Computed values

SrCuAsF [P4/nmm], (100) surface, 10.2 Å film; r2SCAN meta-GGA; work function: 3.55 eV
Hf5MgN6(010) [C2/m, No. 12], 4.7-Å-thick slab; DFT (PBEsol); work function: 3.64 eV
ZrScMg, (100)-oriented film, thickness ~8 Å, Li replacing the outermost Mg atoms; DFT-LDA; work function: 2.67 eV
Sn5AuP4(100) [I4/mmm, No. 139], 7.8-Å-thick slab; rev-vdW-DF2; work function: 4.86 eV